At the PBEsol ΔSCF on r²SCAN+rVV10 geometries level, a surface Ti atom (bonded to 8 Si, and to S of the adsorbate; level with the adsorbate-free surface's top heavy atom) beside intact adsorbed H2S on bare, unpassivated (001) surface of the C54 polymorph of TiSi<sub>2</sub> (adsorption density 0.64 nm⁻²) (remark: its lab check passed, but had no case like this; the thin slab distorts; the surface is metastable, as it has a lower form; at best metastable, as a reacted form is lower) shows an E<sub>B</sub>(Ti 2p3/2) − E<sub>B</sub>(substrate Ti 2p3/2) of 0.46 eV.
At the RPBE ΔSCF on r²SCAN+rVV10 geometries level, a surface Ti atom (bonded to 3 O, and to 2 F and N of the adsorbate; 0.9 Å above the adsorbate-free surface's top heavy atom) beside reacted NF3 (split into F2N (on Ti) and F (on Ti)) on TiN(111) slab capped by a complete O plane in place of the next N plane, with one O–H bond per three capping O atoms (adsorption density 1.08 nm⁻²) (remark: its lab check passed, but had no case like this; an idealized termination; other products may be lower) shows an E<sub>B</sub>(Ti 2p3/2) − E<sub>B</sub>(substrate Ti 2p3/2) of 1.30 eV.